- orthorhombic Rb2CuAuI2Br4 (space group Fmmm, no. 69): PBE0 (remark: doubtful: it includes the strain energy of another functional's geometry) energy of mixing from Rb2CuAuI6 and Rb2CuAuBr6 in the I4/mmm structure -1.173 meV/atom